First-principles data

crystal & space group & case & theory & result \\
\hline
beta-Si3N4 & - & C-Ge pair (CSi–GeSi), charge +1, spin 1/2, about C1 symmetry, nucleus: Ge with 4 N at 1.80 to 1.90 Å, part of the defect, 3.34 Å from the atom with the most spin & HSE & ⁷³Ge quadrupolar coupling constant -26.5 MHz; nuclear quadrupole coupling asymmetry η 0.66; atomic spin population (Voronoi partitioning) -0.001 electrons; site-projected net spin of p character (PAW sphere) -0.001 electrons \\
rutile GeO2 & P42/mnm & Hg on Ge's site, charge -1, spin 1/2, about D2h symmetry, nucleus: Ge with 6 O at 1.83 to 1.94 Å, 2.93 Å from the atom with the most spin, mean of 2 alike & PBEsol on HSE06 geometries & ⁷³Ge quadrupolar coupling constant -27.7 MHz; atomic spin population (Voronoi partitioning) 0.000 electrons \\